Calculated properties

Formula  Symmetry  Case  Theory  Computed occupied-unoccupied gap [eV]
CuF3  P6322, No. 182  neutral fluorine vacancy defect (Vac_F), supercell of 24 atoms  GGA-PBEsol  0.060